We ran HSE03 on the (100) surface of TiAl3N4 (I4/mmm, #139) (t_film = 6.2 Å) (remark: doubtful: it includes the strain energy of another functional's geometry) and found that its surface formation energy is 1.48 J m⁻².